Computed values

1. reaction Cu(hfac)(vtms)* + H* → Cu(vtms)* + Hhfac* on Cu(111), Hhfac: hexafluoroacetylacetone (enol), hfac: hexafluoroacetylacetonate, vtms: vinyltrimethylsilane, SiC5H12: optB88-vdW//rev-vdW-DF2 (remark: this method puts whole depositions too far uphill) reaction energy (each species adsorbed separately) 0.51 eV
2. m-hafnium oxide, defect pair of Hf-site In and Hf-site Zr, charge +1, spin 1, about C1 symmetry, nucleus: O with 2 Hf at 2.07 to 2.11 Å and 1 O at 2.32 Å, 2.98 Å from the atom with the most spin: r2SCAN on HSE06 geometries (remark: in a test radical the isotropic part was over 25% off the all-electron value) isotropic ¹⁷O hyperfine coupling a -39.2 MHz, axial ¹⁷O hyperfine coupling b (A∥ = a + 2b) -43.7 MHz
3. cubic CoSi<sub>2</sub> (cobalt disilicide) (Fm-3m), (111) cleavage with C replacing Si atoms at the fracture plane, fluorite-type structure, 2.05 C per nm² or 1 per 4 primitive cells of the plane, neutral cell, cut between atomic planes 1.53 Å apart, with Si outermost on both sides: RPBE on rescaled r2SCAN geometries (remark: not checked against measurements; may be of another magnetic state) change in the rigid work of separation per C atom (from the pure crystal's) 0.35 eV, peak traction (in rigid separation, estimated at r2SCAN's peak opening) 26.4 GPa, relative change in the peak traction (from the pure crystal's, estimated at r2SCAN's peak opening) 5.1 %
4. gas-phase ligand exchange between MoOCl<sub>4</sub> and In(CH<sub>3</sub>)<sub>3</sub> to form MoO(CH<sub>3</sub>)Cl<sub>3</sub> and In(CH<sub>3</sub>)<sub>2</sub>Cl: PBE0-D3(BJ)//ωB97X-D3(BJ) (remark: not checked against measurements) reaction enthalpy at 298 K -74.1 kJ/mol
5. amorphous SiO<sub>2</sub> with an areal fluorine density of 4.1 atoms/nm², etch step (*O)2SiF2 + FNO(g) → (*O)SiF3 + *ONO (FNO breaking the Si-O back bond; once the site has reacted with 1 HF), at the Si that starts bonded to F at 1.56, F at 1.57, O at 1.60 and O at 1.60 Å, whose 1.60 Å bond breaks, 1.45 nm² cell: r2SCAN+rVV10 (remark: one patch of a glass that a learned potential made; one site of one small amorphous model; the surface is metastable, as it has a lower form; charges from the smooth valence density) total Bader charge of the atoms that came from the gas (with the products adsorbed) -0.42 e
6. a single Au adatom on bare RuO2(110): transition-state theory on rev-vdW-DF2 (remark: the same calculation in r2SCAN+rVV10 missed its lab check on barriers) rate per path of hopping in the easiest direction (25 °C) 3.2e+07 s⁻¹, rate per path of hopping in the easiest direction (100 °C) 2.8e+08 s⁻¹, rate per path of hopping in the easiest direction (250 °C) 3.3e+09 s⁻¹, rate per path of hopping in the easiest direction (400 °C) 1.3e+10 s⁻¹
7. an O vacancy in amorphous In-Ga-Sn oxide (In:Ga:Sn = 4:1:1), mean over sites, Fermi level at the conduction band minimum, against ½O2: HSE06 (relaxed in HSE06) (remark: a learned potential made the glass; not checked against measurements) formation energy (charge +2) 2.34 eV
8. hydrogen interstitial defect in amorphous In-Ga-Mg oxide of metal composition In:Ga:Mg = 1:1:1, 154-atom sample no. 5: DD-PBE0 + transition-state theory with r2SCAN prefactors (remark: a learned potential made the glass; the activation energy is too high, to judge by measurements on In-Ga-Zn oxides) log10 of the defect's diffusivity in cm²/s (charge +1, at 100 °C) -26.5, log10 of the defect's diffusivity in cm²/s (charge +1, at 200 °C) -20.9, log10 of the defect's diffusivity in cm²/s (charge +1, at 300 °C) -17.2, log10 of the defect's diffusivity in cm²/s (charge +1, at 400 °C) -14.6
9. amorphous mixed oxide of indium, gallium and zinc in the atomic proportions 3:2:1, O atom (bonded to 2 In and 2 Zn; to 3 In and 1 Zn without the defect; 2.80 Å from the defect) at interstitial H (charge -1; as a hydroxyl; nearest metals Ga at 2.3 Å, Zn at 2.6 Å, In at 2.7 Å, Ga at 2.7 Å and Ga at 3.0 Å): HSE06 on r2SCAN geometries (remark: such values missed their lab check; a learned potential made the glass; it may ionize in a larger cell; metals trap two of the electrons, and in HSE06 such forms are almost never as stable as charge +1) quadrupole coupling C_Q of ¹⁷O 2.92 MHz
10. reaction of Sn(CH<sub>3</sub>)<sub>2</sub>(OH)<sub>2</sub> with H<sub>2</sub>O to form Sn(CH<sub>3</sub>)(OH)<sub>3</sub> and CH<sub>4</sub> in the gas phase: ωB97X-D3(BJ) Sn-C distance (reacting bond in the first reactant) 2.11 Å, Sn-C Mayer bond order (reacting bond in the first reactant) 1.05, Hirshfeld charge on the Sn in the first reactant 0.66 e, H-O distance (reacting bond in the second reactant) 0.96 Å, H-O Mayer bond order (reacting bond in the second reactant) 1.00
11. hexagonal NbSi<sub>2</sub> (niobium disilicide) (P6<sub>2</sub>22), vacancy-mediated migration of Sc, on Nb's site, paired with a vacancy of Nb: r²SCAN (remark: not checked against measurements; an upper bound; activation energies built on it missed their lab check) migration barrier (along [001]) 4.77 eV, upper bound on the migration barrier (in all three dimensions) 4.96 eV, top of the highest hop in which the guest moves (above the lowest guest-vacancy pair) 4.73 eV
12. cubic Al<sub>3</sub>InP<sub>4</sub> (P-43m), Al-site Fe, an ordered alloy, in the growth that favours it most, with chemical potentials relative to the elements of -0.14 eV for Fe and -0.74 eV for Al: r2SCAN with HSE06 band edges (remark: the defect may not keep this charge in a larger cell; not checked against measurements) formation energy with Fermi level at valence band top (charge +2) 1.60 eV
13. an O vacancy with added 2 H near the interface of Al2O3 on 4H-SiC(0001), 0.8 Å into the amorphous Al2O3 from interface 1, the Si face, (0001), of 4H-SiC against Al2O3: r²SCAN (remark: one site in one model; a lower structure may be missing; not checked against measurements) binding energy (positive if bound) relative to 2 free H atoms (charge +2 before and after) 6.00 eV, binding energy (positive if bound) relative to 2 free H atoms (Fermi level at the VBM of 4H-SiC) 6.00 eV
14. gas-phase dissociation Hf(NMe2)(OH)3 → Hf(NMe2)(OH)2 + OH: CCSD(T)//ωB97X-D3(BJ) (remark: not checked against measurements) bond dissociation energy at 0 K 5.63 eV
15. (CH₃)₂NNH₂* dissociation into N(CH₃)₂* and NH₂* on Cl-precovered Mo(110) (8.0 Cl/nm²), supercell area of 1.12 nm²: harmonic transition-state theory on optB88-vdW//rev-vdW-DF2 (remark: the same calculation in rev-vdW-DF2 missed its lab check on clean surfaces' barriers; the layer rearranges into a higher form than its reference, and a lower one may exist; the barrier may be too high, as the path starts above the reactants' lowest state; may be too fast, as any rise to the separated fragments isn't counted) log10 of the forward rate constant in s⁻¹ (200 °C) 3.6, log10 of the forward rate constant in s⁻¹ (300 °C) 5.1, log10 of the forward rate constant in s⁻¹ (400 °C) 6.2
16. cubic CdMg<sub>3</sub>Te<sub>4</sub> (P-43m), Mg-site Pb, an ordered alloy: r2SCAN+rVV10 with HSE06 band edges (remark: a further charge may be stable; a charge may not be stable) highest stable charge 2 e